Simulation summary

When Sc2O3 [Ia-3] (on the lattice of In2O3) is calculated with GGA-PBE, the mean distance to the nearest neighbour is 2.198 Å and the mean distance from the Sc site to its 6 nearest neighbours is 2.212 Å.

We ran GGA-PBE on Pd$_{2}$Ni$_{5}$ [Immm] (keeping the Fe$_{2}$Ni$_{5}$ lattice) and found that its mean distance to the nearest neighbour is 2.402 Å and its mean distance from the Pd site to its 12 nearest neighbours is 2.538 Å.

When a 2D sheet of WSeTe (ε = +6% along the shortest lattice translation, zero transverse strain) is calculated with GGA-PBE, the mean distance to the nearest neighbour is 2.656 Å, the height between the outermost atoms is 3.704 Å, the shortest distance from Te to its first shell of neighbours is 2.865 Å and the longest distance from Te to its first shell of neighbours is 2.870 Å.

We ran GGA-PBE on CuGaAsBr [I212121] (on the lattice of CuGaAsCl) and found that its mean distance to the nearest neighbour is 2.413 Å and its mean distance from the Br site to its 4 nearest neighbours is 2.628 Å.

When a sheet of GaSbSeTe2 is calculated with GGA-PBE, the mean distance to the nearest neighbour is 2.835 Å, the height between the outermost atoms is 6.834 Å, the lattice constant a is 4.123 Å and the mean distance from the Ga site to its 6 nearest neighbours is 2.894 Å.

We ran r²SCAN on AgCu [P4/mmm] (under uniaxial strain of +3% in the [001] direction, other dimensions fixed) and found that its mean distance to the nearest neighbour is 2.754 Å, its shortest distance from Ag to its first shell of neighbours is 2.754 Å and its longest distance from Ag to its first shell of neighbours is 2.774 Å.

We ran GGA-PBEsol on ordered Cd$_{0.25}$Zn$_{0.75}$O [Cm] (keeping the MgZn$_{3}$O$_{4}$ lattice) and found that its mean distance to the nearest neighbour is 1.946 Å and its mean distance from the Cd site to its 4 nearest neighbours is 2.111 Å.

When ordered PtGe$_{0.5}$Si$_{0.5}$ [P2$_{1}$/m] (+3% biaxial (010) strain at constant perpendicular cell length) is calculated with GGA-PBEsol, the mean distance to the nearest neighbour is 2.466 Å, the shortest distance from Si to its first shell of neighbours is 2.424 Å and the longest distance from Si to its first shell of neighbours is 3.022 Å.